Computed values

## Co4ScZr (#216)
r²SCAN results
states at the Fermi level: 0.82 per eV per atom